| compound | symmetry | system | functional | result |
|---|---|---|---|---|
| Ti3GaN | P4/mbm, #127 | - | HSE06 | density of states N(E) averaged over approximately EF ± 0.2 eV 0.505 states/eV per atom |
| Hf2ZrSn2S10 | Cm, #8 | isolated sheet, thickness of 2 layers | rVV10 | EA 6.0 eV |
| RbTlCdSe2 | C2/m, #12 | - | r2SCAN | calculated largest gap near EF 1.719 eV; calculated HOMO-LUMO gap 1.719 eV |
| Hf4TiN5 | I4/m, #87 | - | r2SCAN | calculated bandgap 0.0 eV |